We ran MACE-MPA-0 (machine-learned potential) on the (11$\bar{2}$0) Al$_{2}$NP surface (P3m1) (6.9 Å film) and found that its surface energy per unit area is 0.61 J/m². When the (111) W surface (7.4 Å film) is calculated with GGA-PBE, the surface energy per unit area is 3.72 J/m². Experimentally, W (Im-3m) has a mean surface energy of 2.9 J/m² (crystal-vapor).